First-principles data

Ga$_8$Se$_5$S$_3$ (P3m1, trigonal)
functional: Hartree-Fock
computed largest gap near E$_F$: 7.439 eV
computed E$_{LUMO}$ − E$_{HOMO}$: 7.439 eV